1. VBaN3 (space group Cmcm): PET-MAD-S 1.6 (machine-learned potential) lowest Γ-point phonon frequency excluding acoustic modes (imaginary reported as negative) -122.1 cm⁻¹
2. CuSi2P3 (space group Imm2): DFT-PBEsol lowest Γ-point phonon frequency excluding acoustic modes (imaginary reported as negative) 85.46 cm⁻¹, direction-averaged lattice contribution to the thermal conductivity at 300 K 27.74 W m-1 K-1, Tr(κ_L)/3 at 300 K with zero isotopic mass variance 28.15 W m-1 K-1
3. GeS2 (space group Pna2_1): DFT-PBEsol lowest Γ-point phonon frequency excluding acoustic modes (imaginary reported as negative) 62.04 cm⁻¹, mean high-frequency relative permittivity 6.389, polarization-averaged long-wavelength refractive index 2.528; vs experimental value: GeS2 (amorphous): refractive index = 2.2 (at 589 nm)
4. CsHF (space group C2/m): DFT (r2SCAN) (remark: doubtful) lowest Γ-point phonon frequency excluding acoustic modes (imaginary reported as negative) 34.35 cm⁻¹, mean high-frequency relative permittivity 2.061, polarization-averaged long-wavelength refractive index 1.435
5. Pd2BaGe (space group R-3m): SevenNet-l3i5 (machine-learned potential) lowest Γ-point phonon frequency excluding acoustic modes (imaginary reported as negative) 51.30 cm⁻¹
6. PbGe3Si (space group Imm2), under uniaxial strain of -3% in the [010] direction: DFT-PBEsol lowest Γ-point phonon frequency excluding acoustic modes (imaginary reported as negative) 27.69 cm⁻¹
7. IrY2Si (space group Amm2), under uniaxial strain of +1% in the [001] direction: PET-OMat-S (machine-learned potential) lowest Γ-point phonon frequency excluding acoustic modes (imaginary reported as negative) 95.83 cm⁻¹
8. Mn2CoGa (space group F-43m), +1.6% biaxial strain in the (111) plane: DFT-PBEsol (remark: doubtful) lowest Γ-point phonon frequency excluding acoustic modes (imaginary reported as negative) 208.7 cm⁻¹
9. Al2AsSb (space group R3m): MACE-MPA-0 (machine-learned potential) lowest Γ-point phonon frequency excluding acoustic modes (imaginary reported as negative) 60.50 cm⁻¹
10. CaSr2BaTe4 (space group P2/m): DFT (r2SCAN) lowest Γ-point phonon frequency excluding acoustic modes (imaginary reported as negative) 48.60 cm⁻¹, direction-averaged lattice contribution to the thermal conductivity at 300 K 3.867 W m-1 K-1, Tr(κ_L)/3 at 300 K with zero isotopic mass variance 3.917 W m-1 K-1
11. MoP (space group P-6m2), +1.5% shear, axes [0001] and [11-20]: DFT (r2SCAN) lowest Γ-point phonon frequency excluding acoustic modes (imaginary reported as negative) 389.6 cm⁻¹, EPC constant λ 0.281, electronic mean free path ℓ at 300 K 10.58 nm
12. Sn2ZnY (space group P4/nmm), (001)-plane biaxial strain: +0.5%: hybrid DFT (HSE06) lowest Γ-point phonon frequency excluding acoustic modes (imaginary reported as negative) 59.48 cm⁻¹
13. ScLuB2O6 (space group R-3): CAM-B3LYP lowest Γ-point phonon frequency excluding acoustic modes (imaginary reported as negative) 143.7 cm⁻¹
14. Ni9Mo2Ti (space group Fmmm): EAM (force field) lowest Γ-point phonon frequency excluding acoustic modes (imaginary reported as negative) -72.55 cm⁻¹
15. ScSBr (space group C2/m): DFT (LDA) lowest Γ-point phonon frequency excluding acoustic modes (imaginary reported as negative) 38.67 cm⁻¹
16. β-AgMgSb (space group P4/nmm), (100)-plane biaxial strain: +0.75%: DFT-PBEsol lowest Γ-point phonon frequency excluding acoustic modes (imaginary reported as negative) 40.64 cm⁻¹
17. ScGaK2O4 (space group P2/m): hybrid DFT (HSE06) lowest Γ-point phonon frequency excluding acoustic modes (imaginary reported as negative) 117.1 cm⁻¹
18. AgBa2P (space group R3m): PET-OMat-S (machine-learned potential) lowest Γ-point phonon frequency excluding acoustic modes (imaginary reported as negative) 50.42 cm⁻¹
19. Ag2Pt5Cu (space group I4/mmm): EAM (force field) lowest Γ-point phonon frequency excluding acoustic modes (imaginary reported as negative) 65.27 cm⁻¹
20. ScTlTe3 (space group Cmc21): r2SCAN+D3(BJ) lowest Γ-point phonon frequency excluding acoustic modes (imaginary reported as negative) 22.67 cm⁻¹
21. Ir4Nb3TaLa2 (space group C222): DFT-PBEsol lowest Γ-point phonon frequency excluding acoustic modes (imaginary reported as negative) 73.11 cm⁻¹
22. ZnCoTi (space group Cmcm): hybrid DFT (HSE06) lowest Γ-point phonon frequency excluding acoustic modes (imaginary reported as negative) 106.8 cm⁻¹
23. Al2S3 (space group Pbcn): DFT-PBEsol lowest Γ-point phonon frequency excluding acoustic modes (imaginary reported as negative) 118.8 cm⁻¹
24. SiGe9 (space group R3m): MACE-MPA-0 (machine-learned potential) lowest Γ-point phonon frequency excluding acoustic modes (imaginary reported as negative) 49.03 cm⁻¹